Simulation summary

We ran r2SCAN meta-GGA on AgSn2InTe4 (No. 65) and found that its mean atomic volume is 29.5 Å^3/atom.